{"formula": "CoPtCu10", "sg": "C2/m", "xc": "DFT-LDA", "magnetic moment per atom [μB per atom]": 0.10}